Simulation summary

[DD-RSH-CAM] corundum-type Ga₂O₃, silver at an interstitial site (remark: a lower state may be missing; this method missed its lab check on levels): emission width at 300 K (electron capture at charge +2) = 0.78 eV
[transition-state theory on HSE06-D3(BJ)//r2SCAN+rVV10 with a CCSD(T) cluster correction] Si(110), with one H on each top Si atom, etch step (*Si)(*SiH)2Si(CH3) + HCl(g) → (*Si)(*SiH)SiCl(CH3) + *SiH2 (HCl breaking the Si-Si chain bond), 1.25 nm² cell (remark: r2SCAN+rVV10 missed its lab check on barriers): log10 of the rate of crossing the barrier in s⁻¹ (from the gas at 1 Torr, per free site, 25 °C) = -29.6, log10 of the rate of crossing the barrier in s⁻¹ (from the gas at 1 Torr, per free site, 250 °C) = -15.8, log10 of the rate of crossing the barrier in s⁻¹ (from the gas at 1 Torr, per free site, 600 °C) = -8.3, log10 of the rate constant of crossing the barrier in s⁻¹ (from the adsorbed state, 25 °C) = -23.0
[ωB97X-D3(BJ)] gaseous Sn(N(CH3)2)3I: dipole moment = 1.35 D
[RPBE//rev-vdW-DF2] SiH3SiH2SiH2 adsorbed on Si-terminated TaSi2(10-12) precovered with 7.9 Br per nm², 1.53 nm² cell (remark: the same calculation in rev-vdW-DF2 missed its lab check on clean surfaces; the surface itself rearranges; the layer rearranges into a higher form than its reference, and a lower one may exist; the layer has a lower arrangement that the search missed; may include a further rebuilding of the surface): formation energy (against SiH4(g) and H2(g)) = 1.34 eV
[r2SCAN+rVV10] Ge(110) surface with each topmost Ge atom bonded to one H atom, etch step (*Ge)(*GeH)2GeBr + H2O(g) → (*Ge)(*GeH)GeBr(OH) + *GeH2 (H2O breaking the Ge-Ge chain bond), supercell cross-section 1.36 nm²: Ge-O distance at the transition state (a bond that the reaction forms) = 1.93 Å, Ge-H distance at the transition state (a bond that the reaction forms) = 1.77 Å, O-H distance at the transition state (a bond that the reaction breaks) = 1.18 Å, Ge-Ge distance at the transition state (a bond that the reaction breaks) = 3.56 Å, lower bound on the transition state's imaginary frequency = 667 cm-1
[r2SCAN with half a core hole] amorphous gallium-zinc oxide (1:2 Ga:Zn), O atom (of a hydroxyl; neighbours Zn at 1.99 Å (which has 4 O), Zn at 2.01 Å (4 O), Zn at 2.03 Å (5 O); H at 0.985 Å; 0.99 Å from the defect) at interstitial H (charge +1; as a hydroxyl; nearest metals Zn at 2.4 Å, Zn at 2.4 Å, Zn at 2.4 Å, Ga at 2.6 Å and Zn at 2.8 Å) (remark: such values missed their lab check; a learned potential made the glass; includes a lasting rearrangement of the glass): shift of the onset of the O K-edge absorption (relative to the same atom without the defect) = 1.81 eV, shift of the centroid of the O K-edge absorption (relative to the same atom without the defect) = 1.74 eV
[HSE06 on r2SCAN geometries] amorphous In-Ga oxide (In:Ga = 1:1), O atom (bonded to 3 Ga at 1.87 to 1.93 Å), defect-free, quenched sample 5 (remark: such values missed their lab check; a learned potential made the glass): quadrupole coupling C_Q of ¹⁷O = 6.50 MHz
[HSE06 on r2SCAN geometries] F-43m BP with [Se_P] = 1.3×10²¹ cm⁻³ (3.12% of P sites), non-SOC calculation, ordered array of neutral impurities, host at its undoped r2SCAN lattice constants (remark: not checked against measurements): Fermi level above the conduction band edge (undoped host with as many electrons in rigid bands) = 0.310 eV, density of states at the Fermi level (undoped host with as many electrons in rigid bands) = 6.9e+21 per eV per cm³